{"formula": "Sc₂SnSe", "sg": "Cmcm", "xc": "PET-MAD-S 1.6 (machine-learned potential)", "energy of formation [eV/atom]": -1.2}
{"formula": "Au₃I₂ClBr₆", "sg": "C2/m", "xc": "PBEsol", "energy of formation [eV/atom]": -0.1}
{"formula": "Ta₃VNi₂", "sg": "Fmm2", "xc": "PET-OMat-S (machine-learned potential)", "energy of formation [eV/atom]": -0.2}
{"formula": "CoCr₂TiSe₆", "sg": "R3", "xc": "PBEsol", "energy of formation [eV/atom]": -0.6}
{"formula": "Ru₂Co₃Ga", "sg": "Cmmm", "xc": "vdW-DF-cx", "remark": "doubtful: it includes the strain energy of another functional's geometry", "energy of formation [eV/atom]": 0.1}
{"formula": "TlCuSe", "sg": "P6₃/mmc", "expt.": "TlCuSe (P4/nmm): formation enthalpy = -81.37 kJ/mol, or -0.2811 eV/atom (298 K, EMF)", "xc": "MS2", "energy of formation [eV/atom]": -0.2}
{"formula": "ZrCo₂Sb", "sg": "P6₃/mmc", "xc": "AM05", "energy of formation [eV/atom]": -0.5}
{"formula": "CoCu₅Ni₂", "sg": "I4/mmm", "xc": "PBEsol", "energy of formation [eV/atom]": 0.1}